According to r2SCAN meta-GGA, Ta$_4$CoRh (space group No. 124) has an imaginary part of the interband dielectric function at 3 eV of 19 and an imaginary part of the interband dielectric function at 5 eV of 13. According to r2SCAN meta-GGA, La$_8$Ag$_2$Al (space group No. 12) has an imaginary part of the interband dielectric function at 0.5 eV of 95, an imaginary part of the interband dielectric function at 0.75 eV of 62, an imaginary part of the interband dielectric function at 1 eV of 45, an imaginary part of the interband dielectric function at 1.25 eV of 39, an imaginary part of the interband dielectric function at 1.5 eV of 32 and an imaginary part of the interband dielectric function at 2 eV of 22. At the r2SCAN meta-GGA level, YPdAuZn (space group R3m) shows an imaginary part of the interband dielectric function at 3 eV of 8.0 and an imaginary part of the interband dielectric function at 5 eV of 4.9. According to r2SCAN meta-GGA, Cu$_2$MnGaS$_4$ (space group No. 121) has an imaginary part of the interband dielectric function at 0.5 eV of 17, an imaginary part of the interband dielectric function at 0.75 eV of 5.9, an imaginary part of the interband dielectric function at 1 eV of 2.2, an imaginary part of the interband dielectric function at 1.25 eV of 1.1, an imaginary part of the interband dielectric function at 1.5 eV of 0.64 and an imaginary part of the interband dielectric function at 2 eV of 0.52.